BaGaGeH (P3m1, trigonal), under biaxial strain of +1.5% in the (11-20) plane by DFT (r2SCAN) (remark: without LO-TO splitting) => maximum zone-center phonon frequency (no LO-TO splitting) 1164 cm^-1
LiPtCd2 (Fm-3m) by PET-OMAD-S (machine-learned potential) => bulk elastic modulus 94 GPa
SrPbTi2O6 (Pmm2, orthorhombic) by DFT (r2SCAN) (remark: doubtful: two programs disagree under PBEsol) => directionally averaged hole effective mass (harmonic mean) 1.051 mₑ
Cd2ZnCl6, atomically thin sheet, in the unit cell of Mg2ZnCl6 by HSE06@PBE => valence band maximum below the vacuum level 8.7 eV
Ta3Mo3N4 (P4mm, tetragonal), uniaxial strain ∥ [110]: -0.5% by DFT (r2SCAN) => lowest zone-centre optic mode frequency (negative when imaginary) 74.24 cm^-1
thallium lead iodide (Pm-3m, cubic), P = 4 GPa by DFT (PBE) (remark: without LO-TO splitting) => maximum zone-center phonon frequency (no LO-TO splitting) 135 cm^-1
alpha-cesium tin iodide (Pm-3m, cubic), uniaxial strain ∥ [111]: +1.2% by DFT (r2SCAN) => E(ε) − E(0) 0.303 meV per atom, uniaxial stress (tension positive) 0.167 GPa
SnPt3S2Se6, atomically thin sheet, uniaxial strain of +0.8% parallel to the shortest primitive vector by DFT (PBEsol) => calculated smallest direct gap 1.095 eV
NaAgO (I4/mmm, tetragonal), uniaxial strain ∥ [001]: -1% by DFT (PBE) => average Poisson strain 0.185 %
Sr2TiNbO6 (P4/mmm, tetragonal), +1.6% strain along the [001] axis, no transverse cell relaxation by DFT (PBEsol) => mean nearest-neighbour distance 2.133 Å, shortest center-to-vertex distance in the O coordination polyhedron 1.980 Å, maximum first-shell bond length around oxygen 2.023 Å
L12 Pt3Zn (Pm-3m, cubic) by DFT (r2SCAN) => DOS within ~0.2 eV of E_F 0.880 states/eV per atom
HfNb5N6 (C2/m, monoclinic), uniaxial strain ∥ [100]: -0.75% by DFT (PBE) => maximum first-shell bond length around hafnium 2.225 Å, average Poisson strain 0.252 %